DFT results

SnHgAs2 in Cm, no. 8 by HSE -> computed band gap 0.0 eV
NiMnTa2 in P4/mmm, no. 123 by GGA-PBEsol -> density 14.13 g/cm³, mean distance to the nearest neighbour 2.621 Å, lattice constant a 3.038 Å, lattice constant c 6.055 Å, mean distance from the Ni site to its 14 nearest neighbours 2.810 Å